Compound	Case	Functional	Remark	VTS per cation [Å³]	Computed VBM–CBM gap (at the transition state) [eV]
polar orthorhombic (Pca21) HfO2 with Y on 12.5% of the cation sites and compensating vacancies on 3.12% of the O sites, with the dopants filling adjacent cation planes in turn, normal to the polar phase's c axis	stress-free, Hf28Y4O62 cell, uniform polarization reversal through the tetragonal structure	r2SCAN+rVV10	a more distorted form of the stress-free polar phase is lower	33.66	4.28